DFT results

Task: estimate the DFT-PBEsol result for C substituting for O (site 1 of 2) in KSrNb2O6 (space group Cmmm) (1 in 18).
Answer: electronic density of states near the Fermi level (within about 0.4 eV) 0.127 states/eV per atom

Q: What does r2SCAN+SOC give for a neutral Zn-on-Mg antisite (next to 1 Au, 3 Mg and 12 Zn) in Mg3AuZn8 (space group Cm) (36-atom cell, from the pure elements) (remark: doubtful: it includes the strain energy of another functional's geometry)?
A: The formation energy is 0.73 eV.

Task: estimate the r2SCAN+rVV10 result for Li substituting for Zn (site 4 of 4) in MgZn2O3 (space group P3m1) (1 in 16).
Answer: ΔE_sub 0.93 eV

Q: What does BEEF-vdW give for the (010) surface of SrMgAu (space group Pnma) (8.9 Å film) (remark: doubtful: it includes the strain energy of another functional's geometry)?
A: The E_surf is 0.66 J m-2.